DFT (r2SCAN) predicts that Ba2Pd8P in Amm2 has a N_5d(E<sub>F</sub>) of Ba in states/(eV·Ba atom) of 0.16, a N_4d(E<sub>F</sub>) of Pd in states/(eV·Pd atom) of 0.42 and a N_3p(E<sub>F</sub>) of P in states/(eV·P atom) of 0.38.
DFT (r2SCAN) gives MgPdAgAl in F-43m a N_4d(E<sub>F</sub>) of Pd in states/(eV·Pd atom) of 0.18, a N_4d(E<sub>F</sub>) of Ag in states/(eV·Ag atom) of 0.050 and a N_3p(E<sub>F</sub>) of Al in states/(eV·Al atom) of 0.51.
DFT (r2SCAN) predicts that the Ca-Pd-Ga compound Ca<sub>8</sub>Pd<sub>2</sub>Ga in Cm has a N_3d(E<sub>F</sub>) of Ca in states/(eV·Ca atom) of 0.43, a N_4d(E<sub>F</sub>) of Pd in states/(eV·Pd atom) of 0.051, a N_4s(E<sub>F</sub>) of Ga in states/(eV·Ga atom) of 0.016 and a N_4p(E<sub>F</sub>) of Ga in states/(eV·Ga atom) of 1.01.
DFT (r2SCAN) predicts that the La-Pd-Sn compound LaPdSn<sub>5</sub> in P4/mmm has a N_5d(E<sub>F</sub>) of La in states/(eV·La atom) of 0.53, a N_4f(E<sub>F</sub>) of La in states/(eV·La atom) of 0.20, a N_4d(E<sub>F</sub>) of Pd in states/(eV·Pd atom) of 0.27, a N_5s(E<sub>F</sub>) of Sn in states/(eV·Sn atom) of 0.11 and a N_5p(E<sub>F</sub>) of Sn in states/(eV·Sn atom) of 0.39.
DFT (r2SCAN) predicts that the yttrium palladium silicide YPdSi<sub>2</sub> in Pnma has a N_4d(E<sub>F</sub>) of Y in states/(eV·Y atom) of 0.45, a N_4d(E<sub>F</sub>) of Pd in states/(eV·Pd atom) of 0.20 and a N_3p(E<sub>F</sub>) of Si in states/(eV·Si atom) of 0.22.
DFT (r2SCAN) gives the Ta-Ir-Al compound TaIr<sub>5</sub>Al<sub>4</sub> in P4/mmm a N_5d(E<sub>F</sub>) of Ta in states/(eV·Ta atom) of 0.61, a N_5d(E<sub>F</sub>) of Ir in states/(eV·Ir atom) of 0.14 and a N_3p(E<sub>F</sub>) of Al in states/(eV·Al atom) of 0.051.
DFT (r2SCAN) predicts that the Sr-Au-Ga-Bi compound Sr<sub>2</sub>Au<sub>4</sub>Ga<sub>3</sub>Bi in P-4m2 has a N_4d(E<sub>F</sub>) of Sr in states/(eV·Sr atom) of 0.46, a N_5d(E<sub>F</sub>) of Au in states/(eV·Au atom) of 0.11, a N_4s(E<sub>F</sub>) of Ga in states/(eV·Ga atom) of 0.10, a N_4p(E<sub>F</sub>) of Ga in states/(eV·Ga atom) of 0.57, a N_6s(E<sub>F</sub>) of Bi in states/(eV·Bi atom) of 0.075 and a N_6p(E<sub>F</sub>) of Bi in states/(eV·Bi atom) of 0.43.
DFT (r2SCAN) predicts that the hafnium cobalt nickel arsenide Hf<sub>4</sub>CoNiAs<sub>2</sub> in Pm has a N_5d(E<sub>F</sub>) of Hf in states/(eV·Hf atom) of 0.56, a N_3d(E<sub>F</sub>) of Co in states/(eV·Co atom) of 0.49, a N_3d(E<sub>F</sub>) of Ni in states/(eV·Ni atom) of 0.34, a N_4s(E<sub>F</sub>) of As in states/(eV·As atom) of 0.008 and a N_4p(E<sub>F</sub>) of As in states/(eV·As atom) of 0.077.
DFT (r2SCAN) gives the Ti-Ta-Al compound Ti<sub>6</sub>TaAl<sub>5</sub> in Cmmm a N_3d(E<sub>F</sub>) of Ti in states/(eV·Ti atom) of 1.27, a N_5d(E<sub>F</sub>) of Ta in states/(eV·Ta atom) of 0.45 and a N_3p(E<sub>F</sub>) of Al in states/(eV·Al atom) of 0.12.
DFT (r2SCAN) predicts that the Eu-Ga compound Eu<sub>3</sub>Ga<sub>2</sub> in C2/c has a N_5d(E<sub>F</sub>) of Eu in states/(eV·Eu atom) of 0.53, a N_4f(E<sub>F</sub>) of Eu in states/(eV·Eu atom) of 0.44, a N_4s(E<sub>F</sub>) of Ga in states/(eV·Ga atom) of 0.014 and a N_4p(E<sub>F</sub>) of Ga in states/(eV·Ga atom) of 0.53.
DFT (r2SCAN) predicts that Y<sub>8</sub>P<sub>4</sub>Se<sub>3</sub> in C2/m has a N_4d(E<sub>F</sub>) of Y in states/(eV·Y atom) of 0.69, a N_3p(E<sub>F</sub>) of P in states/(eV·P atom) of 0.081 and a N_4p(E<sub>F</sub>) of Se in states/(eV·Se atom) of 0.076.
DFT (r2SCAN) gives Sr2AlSnS5 in Cmc21 a N_4d(E<sub>F</sub>) of Sr in states/(eV·Sr atom) of 0.077, a N_3p(E<sub>F</sub>) of Al in states/(eV·Al atom) of 0.031, a N_5s(E<sub>F</sub>) of Sn in states/(eV·Sn atom) of 0.87, a N_5p(E<sub>F</sub>) of Sn in states/(eV·Sn atom) of 0.11 and a N_3p(E<sub>F</sub>) of S in states/(eV·S atom) of 0.28.
DFT (r2SCAN) gives LaPdSiN in P4/nmm a N_5d(E<sub>F</sub>) of La in states/(eV·La atom) of 0.46, a N_4f(E<sub>F</sub>) of La in states/(eV·La atom) of 0.11, a N_4d(E<sub>F</sub>) of Pd in states/(eV·Pd atom) of 0.40, a N_3p(E<sub>F</sub>) of Si in states/(eV·Si atom) of 0.38 and a N_2p(E<sub>F</sub>) of N in states/(eV·N atom) of 0.13.
DFT (r2SCAN) gives In3Sn in P4/mmm a N_5s(E<sub>F</sub>) of In in states/(eV·In atom) of 0.15, a N_5p(E<sub>F</sub>) of In in states/(eV·In atom) of 0.27, a N_5s(E<sub>F</sub>) of Sn in states/(eV·Sn atom) of 0.084 and a N_5p(E<sub>F</sub>) of Sn in states/(eV·Sn atom) of 0.51.
DFT (r2SCAN) gives the Sc-Zn-Ga compound Sc<sub>4</sub>Zn<sub>2</sub>Ga<sub>5</sub> in P2/m a N_3d(E<sub>F</sub>) of Sc in states/(eV·Sc atom) of 1.13, a N_3d(E<sub>F</sub>) of Zn in states/(eV·Zn atom) of 0.020, a N_4s(E<sub>F</sub>) of Ga in states/(eV·Ga atom) of 0.026 and a N_4p(E<sub>F</sub>) of Ga in states/(eV·Ga atom) of 0.31.
DFT (r2SCAN) predicts that MoAlB4 in Immm has a N_4d(E<sub>F</sub>) of Mo in states/(eV·Mo atom) of 1.03, a N_3p(E<sub>F</sub>) of Al in states/(eV·Al atom) of 0.036 and a N_2p(E<sub>F</sub>) of B in states/(eV·B atom) of 0.10.
DFT (r2SCAN) predicts that the Y-Rh-Ga compound Y<sub>2</sub>RhGa<sub>6</sub> in P-3m1 has a N_4d(E<sub>F</sub>) of Y in states/(eV·Y atom) of 0.86, a N_4d(E<sub>F</sub>) of Rh in states/(eV·Rh atom) of 1.07, a N_4s(E<sub>F</sub>) of Ga in states/(eV·Ga atom) of 0.065 and a N_4p(E<sub>F</sub>) of Ga in states/(eV·Ga atom) of 0.37.
DFT (r2SCAN) predicts that the Zr-Nb-Al compound ZrNb<sub>2</sub>Al in Cmcm has a N_4d(E<sub>F</sub>) of Zr in states/(eV·Zr atom) of 1.18, a N_4d(E<sub>F</sub>) of Nb in states/(eV·Nb atom) of 1.03 and a N_3p(E<sub>F</sub>) of Al in states/(eV·Al atom) of 0.38.
DFT (r2SCAN) predicts that Sr2RhIr3Ge4 in P-4m2 has a N_4d(E<sub>F</sub>) of Sr in states/(eV·Sr atom) of 0.35, a N_4d(E<sub>F</sub>) of Rh in states/(eV·Rh atom) of 0.30, a N_5d(E<sub>F</sub>) of Ir in states/(eV·Ir atom) of 0.49, a N_4s(E<sub>F</sub>) of Ge in states/(eV·Ge atom) of 0.048 and a N_4p(E<sub>F</sub>) of Ge in states/(eV·Ge atom) of 0.36.
DFT (r2SCAN) predicts that LaRhAsO in P4/nmm has a N_5d(E<sub>F</sub>) of La in states/(eV·La atom) of 0.15, a N_4f(E<sub>F</sub>) of La in states/(eV·La atom) of 0.048, a N_4d(E<sub>F</sub>) of Rh in states/(eV·Rh atom) of 0.80, a N_4s(E<sub>F</sub>) of As in states/(eV·As atom) of 0.005, a N_4p(E<sub>F</sub>) of As in states/(eV·As atom) of 0.41 and a N_2p(E<sub>F</sub>) of O in states/(eV·O atom) of 0.029.
DFT (r2SCAN) gives CaFe4Ge6 in I-42m a N_3d(E<sub>F</sub>) of Ca in states/(eV·Ca atom) of 0.11, a N_3d(E<sub>F</sub>) of Fe in states/(eV·Fe atom) of 0.79, a N_4s(E<sub>F</sub>) of Ge in states/(eV·Ge atom) of 0.017 and a N_4p(E<sub>F</sub>) of Ge in states/(eV·Ge atom) of 0.14.
DFT (r2SCAN) predicts that the Zr-Rh-Pd compound Zr<sub>4</sub>RhPd<sub>3</sub> in Pm has a N_4d(E<sub>F</sub>) of Zr in states/(eV·Zr atom) of 0.98, a N_4d(E<sub>F</sub>) of Rh in states/(eV·Rh atom) of 0.20 and a N_4d(E<sub>F</sub>) of Pd in states/(eV·Pd atom) of 0.13.
DFT (r2SCAN) predicts that TiMoSn in I4/mmm has a N_3d(E<sub>F</sub>) of Ti in states/(eV·Ti atom) of 1.56, a N_4d(E<sub>F</sub>) of Mo in states/(eV·Mo atom) of 0.51, a N_5s(E<sub>F</sub>) of Sn in states/(eV·Sn atom) of 0.023 and a N_5p(E<sub>F</sub>) of Sn in states/(eV·Sn atom) of 0.26.
DFT (r2SCAN) gives the Zr-V-Mn compound Zr<sub>2</sub>VMn<sub>3</sub> in R-3m a N_4d(E<sub>F</sub>) of Zr in states/(eV·Zr atom) of 0.50, a N_3d(E<sub>F</sub>) of V in states/(eV·V atom) of 0.32 and a N_3d(E<sub>F</sub>) of Mn in states/(eV·Mn atom) of 0.37.